crystal & space group & theory & real part of the dielectric function at 633 nm & dielectric loss factor ε″ at 633 nm wavelength \\
\hline
Ba2Ir2In3 & C2/m & r²SCAN & -0.07 & 13 \\
BaIrO$_{3}$ & P6$_{3}$mc & r²SCAN & 3.4 & 0.18 \\